First-principles data

B2 cobalt monoaluminide [Pm-3m, No. 221], at the lattice parameters of CoFe | DFT (PBEsol) | density of states within about 0.2 eV of the Fermi level: 0.384 states/eV per atom | mean Fermi velocity: 3.126 10⁵ m/s | largest spin moment on one atom: 0.000 μB
MgCdCo2O4 [R3m] | DFT (PBEsol) | density of states within about 0.2 eV of the Fermi level: 0.562 states/eV per atom | spin polarisation near the Fermi level: -77.33 % | largest spin moment on one atom: 2.463 μB
NbReTe4 [P3m1, No. 156], at 6 GPa | rev-vdW-DF2 | density of states within about 0.2 eV of the Fermi level: 0.572 states/eV per atom
SnAl2CdO6 [P-6m2, No. 187] | DFT (LDA) | density of states within about 0.2 eV of the Fermi level: 0.106 states/eV per atom
ordered PdIn0.5Al1.5 [Fmm2, No. 42], -2% (100) biaxial strain | DFT (PBE) | density of states within about 0.2 eV of the Fermi level: 0.390 states/eV per atom
NbAlN2 [P3m1] | DFT (PBE) | density of states within about 0.2 eV of the Fermi level: 0.444 states/eV per atom | mean Fermi velocity: 3.059 10⁵ m/s | Drude plasma energy (mean over directions): 3.160 eV | Drude plasma energy (in the basal plane): 3.210 eV | Drude plasma energy (along c): 3.057 eV | resistivity times mean free path, ρλ (mean over directions): 16.75 10⁻¹⁶ Ω m²
CrSi [P213] | DFT (r2SCAN) | density of states within about 0.2 eV of the Fermi level: 0.967 states/eV per atom
GaInNSb [P3m1, No. 156], at 1.5 GPa | DFT (PBEsol) | density of states within about 0.2 eV of the Fermi level: 0.205 states/eV per atom | mean Fermi velocity: 3.986 10⁵ m/s
Pb3C2Ge [P3m1], +1.5% uniaxial strain along [0001] | DFT (PBE) | density of states within about 0.2 eV of the Fermi level: 0.244 states/eV per atom | energy relative to the unstrained cell: 1.482 meV/atom | uniaxial stress, positive in tension: 0.999 GPa
WLiO2 [R-3m, No. 166] | DFT (r2SCAN) | density of states within about 0.2 eV of the Fermi level: 0.208 states/eV per atom | mean Fermi velocity: 7.711 10⁵ m/s
Al2Rh [P4/mmm, No. 123] | DFT (PBEsol) | density of states within about 0.2 eV of the Fermi level: 0.419 states/eV per atom | mean Fermi velocity: 7.278 10⁵ m/s
VMoCl6 [P-31m], on the lattice of VMoBr6 | vdW-DF-cx | density of states within about 0.2 eV of the Fermi level: 0.671 states/eV per atom | spin polarisation near the Fermi level: 77.31 % | largest spin moment on one atom: 1.820 μB
ReMo2 [Fmmm, No. 69], -2% (001) biaxial strain | LDA (VWN) | density of states within about 0.2 eV of the Fermi level: 0.869 states/eV per atom | mean Fermi velocity: 6.671 10⁵ m/s
TaGe [F-43m, No. 216] | TPSS | density of states within about 0.2 eV of the Fermi level: 0.789 states/eV per atom | mean Fermi velocity: 3.955 10⁵ m/s
fcc platinum | RPBE | density of states within about 0.2 eV of the Fermi level: 1.937 states/eV per atom | mean Fermi velocity: 3.944 10⁵ m/s | shear modulus (Hill average): 49.87 GPa | Young's modulus (Hill average): 139.6 GPa | elastic constant C11: 285.2 GPa | elastic constant C12: 203.9 GPa; vs observed: shear modulus = 62.2 GPa, Young's modulus = 168 GPa (293 K), C11 = 347 GPa (cubic, single crystal, 298 K), C12 = 250.7 GPa (fcc, 298 K)
Pt4AgCuIn2 [P4/mmm] | PW91 | density of states within about 0.2 eV of the Fermi level: 0.239 states/eV per atom